{"formula": "HfZrO4", "sg": "Pc, no. 7", "case": "Sb_{Hf}, net spin 0 μB at charge +1 and 1 μB at charge 0", "xc": "r²SCAN", "remark": "one charge is never the lowest (negative U); such values missed their lab check", "relaxation energy in charge state +1, from the equilibrium geometry of charge state 0 [eV]": 1.32, "SHR in charge state +1, from the geometry of charge state 0": 27, "effective vibrational energy ħΩ of the charge +1 state along the +1/0 configuration coordinate [meV]": 43, "relaxation energy in charge state 0, from the equilibrium geometry of charge state +1 [eV]": 1.31, "SHR in charge state 0, from the geometry of charge state +1": 31, "effective vibrational energy ħΩ of the charge 0 state along the +1/0 configuration coordinate [meV]": 37}
{"formula": "interstitial H in the Mo(100) subsurface", "case": "1.3 H atoms/nm², most stable site up to 2.15 Å deep", "xc": "rev-vdW-DF2", "H height above the topmost atoms of the clean surface [Å]": -1.22, "r(H–nearest Mo) [Å]": 1.78, "Bader charge on H [e]": -0.48}
{"formula": "InGaZnO4 with an amorphous structure", "case": "O atom (bonded to 2 In and 1 Ga; 3.11 Å from the defect) at an O vacancy with one H 2.3 Å away (charge +1; as H on metal; the missing O was bonded to 1 In, 1 Ga and 2 Zn; the metals nearest to the vacant site are Ga at 2.0 Å, Zn at 2.2 Å, Zn at 2.4 Å, In at 3.0 Å and Ga at 3.1 Å)", "xc": "HSE06 on r²SCAN geometries", "remark": "such values missed their lab check; a learned potential made the glass", "¹⁷O C_Q [MHz]": 4.32}
{"formula": "an adlayer of SiF on Ir(100)", "case": "1.19 nm² cell", "xc": "RPBE//rev-vdW-DF2", "integral formation energy per adsorbate at 11.8 nm⁻² coverage, vs. HF(g), SiH4(g) and H2(g) [eV]": -2.69}
{"formula": "Al on Ga's site near the interface of Al2O3 on GaN(0001)", "case": "0.8 Å into the GaN from interface 1, the Ga face, (0001), of GaN against Al2O3, at a site bonded to 3 N + 1 O", "xc": "r²SCAN", "remark": "one site in one model; shallow levels aren't counted", "equilibrium defect charge state across the full band gap of GaN [e]": 0.00}
{"formula": "amorphous 1:3:6 indium-gallium-zinc oxide", "case": "O atom (neighbours Ga at 1.90 Å (which has 4 O), Zn at 1.97 Å (4 O), Zn at 1.98 Å (4 O), Zn at 2.06 Å (3 O); 2.71 Å from the defect) at an O vacancy holding one H (charge +1; as H on metal; the missing O was bonded to 4 Zn; nearest metals Zn at 2.0 Å, Zn at 2.0 Å, Zn at 2.9 Å, Zn at 2.9 Å and Zn at 3.3 Å)", "xc": "LAK ΔSCF on r²SCAN geometries", "remark": "not checked against measurements; a learned potential made the glass; without the cell's charged background, about 0.2 eV higher per unit of positive charge", "EB(O 1s) − ⟨EB(O 1s, defect-free film)⟩ [eV]": 0.62}
{"formula": "a shorted capacitor of wurtzite Ga0.67Sc0.33N (0001) between Ag(111) electrodes", "case": "8 cation planes thick, ordered alloy with zigzag chains of the rarer cation, fcc Ag strained to fit the film, abrupt single-domain model", "xc": "PBEsol with a finer k-mesh on r²SCAN+rVV10 geometries", "remark": "the same calculation in HSE06 missed its lab check", "electron barrier height for polarization directed away from the interface [eV]": 2.06, "electron barrier Φe at the interface with positive bound polarization charge [eV]": 1.36, "hole barrier height for polarization directed away from the interface [eV]": 0.95, "p-type SBH (polarization into the interface) [eV]": 1.65}
{"formula": "amorphous In-Ga oxide (In:Ga = 1:2)", "case": "O atom (bonded to 3 In and 1 Ga; 3.40 Å from the defect) at interstitial H (charge +1; as a hydroxyl; nearest metals Ga at 2.3 Å, In at 2.6 Å, In at 2.6 Å, Ga at 2.7 Å and Ga at 2.7 Å)", "xc": "r²SCAN", "remark": "such values missed their lab check; a learned potential made the glass", "¹⁷O C_Q [MHz]": 1.85, "EFG tensor asymmetry": 0.70}
{"formula": "adsorbed RhCl(CO) on Rh(211) with preadsorbed O at 15.0 atoms/nm²", "case": "1.07 nm² cell", "xc": "RPBE//rev-vdW-DF2", "remark": "the same calculation in rev-vdW-DF2 missed its lab check on clean surfaces; the surface itself rearranges; the layer rearranges into a higher form than its reference, and a lower one may exist; the search may have missed a lower arrangement of the layer", "E_f [Rh(s)/CH4(g)/H2O(g)/HCl(g)/H2(g) references] [eV]": 1.91}
{"formula": "amorphous-phase GeSe2", "case": "reaction Ge-Se + H2S → Ge-SH + H-Se of one molecule with one Ge-Se bond, at the bond with the lowest transition state found", "xc": "r²SCAN on r²SCAN+rVV10 geometries", "remark": "barely checked against measurements; a learned potential made the glass; probably about 0.2 eV too low, to judge by coupled cluster on molecules; the attacked bond doesn't fully break", "reaction barrier measured from the molecule's most stable state beside the bond [eV]": 0.50}
{"formula": "wurtzite ZnO", "sg": "P63mc", "case": "S on O's site next to a vacancy of O, charge +1, spin 1/2, about Cs symmetry, nucleus: Zn with 2 O at 1.93 Å and 1 S at 2.24 Å, with the most spin", "xc": "PBEsol on HSE06 geometries", "remark": "this charge is never the stable one; the isotropic part lacks core polarization", "isotropic hyperfine coupling constant of ⁶⁷Zn [MHz]": 85.3, "Zn-67 anisotropic HFCC A_dip (A∥ = A_iso + 2A_dip) [MHz]": 6.92}
{"formula": "β-Si3N4(0001) with 6.0 NH2/nm² and 6.0 NH/nm²", "case": "band of the Si-N stretch of NH2 bonded to Si (2 modes per cell) at the reacting site after the step N-H* + Mo(NtBu)2(NMe2)2 → N-Mo(NtBu)2(NMe2)* + HNMe2, 1.5 nm² cell", "xc": "PBEsol", "remark": "such values missed their lab check in r2SCAN+rVV10; the product may have lower forms", "intensity-weighted mean harmonic frequency [cm⁻¹]": 835}
{"formula": "Se-doped wurtzite Zn0.67Mg0.33O (8.33% anion substitution)", "case": "stress-free, one quasi-random Zn32Mg16O44Se4 cell, uniform polarization reversal through the layered hexagonal structure", "xc": "LDA", "remark": "the same calculation in r2SCAN+rVV10 missed its lab check; real films switch at far lower fields", "intrinsic coercive field from the maximum slope of the switching path, forward [MV/cm]": 21.6, "intrinsic Ec from the steepest slope of the path (backward) [MV/cm]": 19.2}
{"formula": "bare rutile GeO2(110)", "case": "ordered monolayer of the carboxylic acid C11H5F17O2 (R-COOH → RCOO* + H*, R = 1H,1H,2H,2H-perfluorodecyl, H* on a surface anion)", "xc": "r²SCAN+rVV10 on rev-vdW-DF2 geometries", "remark": "this kind of calculation missed its lab check; sensitive to the slab's thickness", "grafting density σ with minimum energy per molecule (σ = 2.24, 2.8 or 3.74) [molecules/nm²]": 2.80}
{"formula": "reaction Cu(hfac)2(g) + chd(g) → Cu(s) + 2 Hhfac(g) + C6H6(g)", "case": "Hhfac: hexafluoroacetylacetone (enol), chd: 1,3-cyclohexadiene, hfac: hexafluoroacetylacetonate", "xc": "r²SCAN+rVV10//rev-vdW-DF2", "remark": "this method missed its lab check, putting depositions too far uphill", "reaction energy (electronic) [eV]": -0.92, "thermodynamic driving force as ΔG of reaction at 200 °C, each gas at 1 bar [eV]": -1.79, "thermodynamic driving force as ΔG of reaction at 300 °C, each gas at 1 bar [eV]": -1.95, "thermodynamic driving force as ΔG of reaction at 400 °C, each gas at 1 bar [eV]": -2.12}
{"formula": "the reaction SiH3CH3* → SiH2CH3* + H* on Si-terminated NbSi2(10-12) precovered with 6.5 Br per nm²", "case": "1.53 nm² cell", "xc": "harmonic transition-state theory on r²SCAN+rVV10//rev-vdW-DF2", "remark": "the same calculation in rev-vdW-DF2 missed its lab check on clean surfaces' barriers; the surface itself rearranges; an adsorbed state may be short-lived", "log10 of the forward rate constant in s⁻¹ at 200 °C": 3.6, "log10 of the forward rate constant in s⁻¹ at 300 °C": 4.9, "log10 of the forward rate constant in s⁻¹ at 400 °C": 5.8}
{"formula": "reaction AlH2(CH3)* → AlH2* + CH3* on Al-terminated D0₂₃-ZrAl3(110)", "xc": "harmonic transition-state theory on rev-vdW-DF2", "remark": "this method missed its lab check on barriers", "log10 of the forward rate constant in s⁻¹ at 200 °C": 7.2, "log10 of the forward rate constant in s⁻¹ at 300 °C": 8.2, "log10 of the forward rate constant in s⁻¹ at 400 °C": 8.8, "log10 of the reverse rate coefficient in s⁻¹ per surface site at 300 °C, for unit coverages of the reacting species": 12.0, "log10 of the reactive sticking probability at 300 °C": 0.0}
{"formula": "bare GaAs(110)", "case": "surface Ga atom (bonded to 3 As, and to O of the adsorbate; 0.5 Å below the adsorbate-free surface's top heavy atom) beside intact adsorbed H2O, coverage 0.74 per nm²", "xc": "r²SCAN ΔSCF on r²SCAN+rVV10 geometries", "remark": "its lab check passed, but had no case like this", "ΔBE(Ga 2p3/2) vs. the substrate peak [eV]": 0.21, "initial-state term of ΔEB(Ga 2p3/2) relative to the substrate line [eV]": -0.16, "final-state term of ΔEB(Ga 2p3/2) relative to the substrate peak [eV]": 0.37}
{"formula": "amorphous Ga-Zn-O with Ga:Zn = 1:2", "case": "Zn atom (neighbours O at 1.81, 1.84 and 2.04 Å; nearest metal Zn at 2.79 Å; 2.12 Å from the defect) at an O vacancy (charge +2; the missing O was bonded to 1 Ga and 3 Zn; nearest metals Zn at 2.1 Å, Zn at 2.3 Å, Zn at 2.5 Å, Ga at 3.1 Å and Zn at 3.3 Å)", "xc": "r²SCAN", "remark": "not checked against measurements; a learned potential made the glass; includes a lasting rearrangement of the glass; without the cell's charged background, about 0.2 eV higher per unit of positive charge; with the core hole its sign may differ", "initial-state zinc 1s core-electron binding energy minus its mean value in the film without defects [eV]": 1.01, "defect-induced initial-state shift in the Zn 1s binding energy of the same atom [eV]": 1.53}
{"formula": "the gas-phase silylation Ta(N(CH3)2)5 + Si2H6 → Ta(N(CH3)2)4(SiH3) + SiH3N(CH3)2", "xc": "transition-state theory with Eckart tunneling on ωB97M-V//ωB97X-D3(BJ)", "remark": "not checked against measurements", "decadic logarithm of the fraction of reactive collisions in the infinite-pressure limit at 100 °C": -21.7, "decadic logarithm of the fraction of reactive collisions in the infinite-pressure limit at 200 °C": -18.8, "decadic logarithm of the fraction of reactive collisions in the infinite-pressure limit at 300 °C": -16.9, "decadic logarithm of the fraction of reactive collisions in the infinite-pressure limit at 400 °C": -15.5}
{"formula": "uncovered (111) face of nickel", "case": "O atom (in CO; bonded to C) of the adsorbed product of the step CoCp(CO)2 → Co(C5H5)(CO)* + CO*, coverage 1.20 per nm²", "xc": "RPBE ΔSCF on r²SCAN+rVV10 geometries", "remark": "not checked against measurements; the product may have lower forms", "EB(O 1s) plus adsorbate-free surface work function, minus EB of O bonded to C in gaseous CoCp(CO)2 [eV]": -3.20}
{"formula": "h-BN", "case": "B_{N}–Mg_{B} center, at the measured lattice, charge 0, spin 1/2, about C1 symmetry, nucleus: B with 2 B at 1.60 to 1.61 Å, part of the defect and with the most spin", "xc": "HSE06", "e²qQ/h for ¹¹B [MHz]": -5.83, "asymmetry parameter of the electric-field-gradient (EFG) tensor": 0.72, "spin density integrated over the atom's Voronoi cell [electrons]": 0.544, "net s-electron spin within the atom's projector augmented-wave sphere [electrons]": 0.040, "PAW-sphere p spin population of the atom [electrons]": 0.250}
{"formula": "reaction [Ru(CH2N5)(H2O)5]⁺ + CH2N5⁻ ⇌ [Ru(CH2N5)2(H2O)4] + H2O in water", "case": "ligand, in any protonation state: 5-aminotetrazolate", "xc": "LC-ωPBE-D3(BJ)/SMD//B3LYP-D4 with no outer waters", "remark": "the same calculation in ωB97M-V/SMD missed its lab check; the method's mean absolute error on like measurements is 10.4 log units", "log stability constant (log₁₀ K) at 25 °C": 11.0}
{"formula": "thermal ALD of CuAl2 on Al/Cu-terminated θ-CuAl2(101) from Cu(dmap)2, then Al(C2H5)3", "case": "doses: 10 Pa for 2 s then 100 Pa for 10 s, with 5 s purges, dmap: 1-dimethylamino-2-propoxide", "xc": "a mean-field microkinetic model on optB88-vdW//rev-vdW-DF2 (worse than guessing on published processes)", "remark": "this model missed its lab check; the precursor already loosens a ligand as it lands; the model has no sink for the precursor's carbon, so any that stays limits growth; saturation is unsure, as dense layers rebuild the surface; no growth of CuAl2, with solid C favoured; that may be false, as this functional puts deposition too far uphill; the co-reactant alone keeps depositing its own metal; a gap in growth may be false, as a full layer can jam in the model", "net GPC (Al, 200 °C) [atoms/nm²]": 0.00, "net GPC (Cu, 200 °C) [atoms/nm²]": 0.090}